HSE06 run on BaMgTe2 (space group R-3m) (remark: without LO-TO splitting) finished: highest optical phonon frequency at Γ = 203 cm^-1
HSE12+SOC run on AlCaGaZn2 (space group No. 44), lattice fixed to that of LaZn2GaAl finished: computed band gap = 0.0 eV